formula; symmetry; system; method; interatomic separation r(Sn-Sb) for the 4 Sb atoms closest to Sn [Å]; Sn–Sb bond-stretching force constant (4 nearest Sb neighbours) [eV/Å²]
AlSb; F-43m; Sn on Al's site, charge +1; HSE06; 2.80; 5.9